DFT results

Formula & Space group & System & Method & Remark & Isotropic ¹¹⁹Sn hyperfine coupling constant A_iso [MHz] & A_dip(¹¹⁹Sn) (A∥ = A_iso + 2A_dip) [MHz] \\
\hline
rutile SnO2 & P4_2/mnm, No. 136 & N-N pair (N_O–N_O), charge -1, spin 1/2, about Cs symmetry, nucleus: Sn with 5 O at 2.05 to 2.08 Å and 1 N at 2.11 Å, 2.11 Å from the atom with the most spin, mean of 2 alike & r2SCAN on HSE06 geometries & the isotropic part lacks core polarization & 354 & 10.1 \\